an extra Bi atom in hydrogenated amorphous silicon carbonitride (SiCN:H) with 39% H, Fermi level at mid-gap by r2SCAN+rVV10 on r2SCAN geometries (remark: not checked against measurements; the glass is a bond-switching model) → lowest-energy charge state 0.00 e
NiAs-type PtSb by RPBE + Boltzmann transport with electron-phonon scattering (remark: the same calculation in r2SCAN missed its lab check) → ρa(295 K), phonon-limited 17.2 uOhm cm, electrical resistivity due to phonon scattering at 295 K, current along c 22.2 uOhm cm, 295 K lattice-scattering resistivity ρph (harmonic mean over the three principal axes) 18.6 uOhm cm, phonon-limited electron mean free path at 295 K, calculated as ρλ divided by the phonon-limited resistivity 5.61 nm